With GW (G0W0@HSE06), we obtain for BaCdAsF (P4/nmm, #129) (+1.5% uniaxial strain along [001], other dimensions held) a calculated minimum direct band gap of 1.995 eV.
With B3PW91, we obtain for NaHgSe (C2/m, #12) (+2% uniaxial strain along [001], other dimensions held) a calculated minimum direct band gap of 2.345 eV.